Q: What does r2SCAN+rVV10 give for a (001)-oriented surface of In3LaI6 in P21/c, #14?
A: The E_vac − E_VBM is 5.89 eV.

Q: What does r²SCAN give for a (11-20)-oriented surface of Hg5Se4S in R3m, #160?
A: The E_vac − E_VBM is 5.53 eV.

Q: What does r²SCAN give for a (112)-oriented surface of K2N3Br in P4/mbm, #127?
A: The E_vac − E_VBM is 5.00 eV.

Q: What does r²SCAN give for the (0001) surface of NaNbO2 in P63/mmc?
A: The E_vac − E_VBM is 2.73 eV.

Task: estimate the r2SCAN+rVV10 result for a (001)-oriented surface of ZrTl2Te3 in P21/m, #11.
Answer: E_vac − E_VBM 4.01 eV

Q: What does r²SCAN give for the (10-14) surface of RbScO2 in R-3m?
A: The E_vac − E_VBM is 3.66 eV.

Q: What does r2SCAN+rVV10 give for the (010) surface of Ga3SbTe3 in Cm?
A: The E_vac − E_VBM is 5.01 eV.

Task: estimate the r2SCAN+U result for a (010)-oriented surface of CuSrO2 in Cmcm, #63.
Answer: E_vac − E_VBM 3.42 eV

Q: What does r2SCAN+rVV10 give for a (100)-oriented surface of CdCu2SiTe2Se2 in C2, #5?
A: The E_vac − E_VBM is 4.88 eV.

Q: What does r²SCAN give for a (10-2)-oriented surface of Ta2P4O15 in P21, #4?
A: The E_vac − E_VBM is 9.18 eV.

Q: What does r²SCAN give for a (110)-oriented surface of RhZrAs in F-43m, #216?
A: The E_vac − E_VBM is 3.90 eV.

Task: estimate the r²SCAN result for the (110) surface of K2ZnSiTe4 in I-42m.
Answer: E_vac − E_VBM 3.31 eV

Q: What does r2SCAN+rVV10 give for a (20-1)-oriented surface of Sn2InBi3Se8 in C2/m, #12?
A: The E_vac − E_VBM is 4.72 eV.

Task: estimate the r2SCAN+rVV10 result for a (130)-oriented surface of InZnAgSe3 in C2221, #20.
Answer: E_vac − E_VBM 5.83 eV

Q: What does r²SCAN give for a (10-14)-oriented surface of O3-RhNaO2?
A: The E_vac − E_VBM is 3.74 eV.

Task: estimate the r²SCAN result for a (30-1)-oriented surface of NbBi3Y12O28 in C2/m, #12.
Answer: E_vac − E_VBM 6.16 eV

Task: estimate the r2SCAN+rVV10 result for the (010) surface of PtCd7Sb16 in I222.
Answer: E_vac − E_VBM 4.21 eV

Task: estimate the r²SCAN result for a (001)-oriented surface of SnCaLi2O4 in I-42m, #121.
Answer: E_vac − E_VBM 5.43 eV

Q: What does r²SCAN give for the (001) surface of Cu2MgO3 in Pmmn?
A: The E_vac − E_VBM is 3.71 eV.

Q: What does r²SCAN give for the (010) surface of LiLa(CO3)2 in C2/c?
A: The E_vac − E_VBM is 7.24 eV.

Q: What does r²SCAN give for a (010)-oriented surface of FeY2SbO7 in Imma, #74?
A: The E_vac − E_VBM is 5.08 eV.

Task: estimate the r2SCAN+rVV10 result for the (100) surface of SO2 in Aea2.
Answer: E_vac − E_VBM 7.98 eV

Task: estimate the r2SCAN+rVV10 result for a (010)-oriented surface of GaMgAgTe3 in Cc, #9.
Answer: E_vac − E_VBM 5.40 eV

Q: What does r²SCAN give for the (010) surface of CuMgInTe3 in Cm?
A: The E_vac − E_VBM is 5.06 eV.

Task: estimate the r2SCAN+rVV10 result for the (001) surface of AgHg2InSe4 in I-42m.
Answer: E_vac − E_VBM 5.52 eV

Q: What does r²SCAN give for a (10-1)-oriented surface of copper(II) metavanadate in P-1, #2?
A: The E_vac − E_VBM is 7.41 eV.

Q: What does r²SCAN give for a (110)-oriented surface of GeVF5 in C2/c, #15?
A: The E_vac − E_VBM is 5.09 eV.

Task: estimate the r²SCAN result for a (110)-oriented surface of GaZnCuS3 in I-42d, #122.
Answer: E_vac − E_VBM 5.56 eV

Task: estimate the r²SCAN result for a (100)-oriented surface of langbeinite-type Rb2Ca2S3O12.
Answer: E_vac − E_VBM 6.18 eV

Q: What does r²SCAN give for a (11-20)-oriented surface of SrCa6O17P4 in R-3m, #166?
A: The E_vac − E_VBM is 3.84 eV.

Q: What does r²SCAN give for the (01-11) surface of La2SbH3 in P-3m1?
A: The E_vac − E_VBM is 4.10 eV.

Task: estimate the r2SCAN+U result for the (10-14) surface of NiSn(BO3)2 in R-3.
Answer: E_vac − E_VBM 7.04 eV